According to DFT-r2SCAN, an isolated Zn impurity in TiGeSi in C2/c (remark: it replaces Si) has a solution energy referenced to the solute chemical potential at saturation of 0.46 eV and a volume change of 3.8 Å³ per solute atom.